2H-SnS2 [P-3m1], sheet, 3 layers by LDA => E_vac − E_CBM 5.42 eV [observed: SnS2 (P-3m1): electron affinity 4.16 eV (single crystal, 300 K, slight surface contamination, possible band bending, XPS and IPES)]
BCT-zinc(II) oxide(100), 5.5 Å film by r2SCAN+D3(BJ) => E_vac − E_CBM 3.64 eV [observed: ZnO (P63mc): electron affinity 4.5 eV]
ordered AlP0.5Sb0.5(11-20) [P3m1, No. 156], 6.1 Å film by PBEsol => E_vac − E_CBM 4.64 eV
zinc-blende ZnTe(110), 6.6 Å film by HSE06@PBE => E_vac − E_CBM 3.35 eV [observed: ZnTe (zincblende, F-43m): electron affinity 3.53 eV]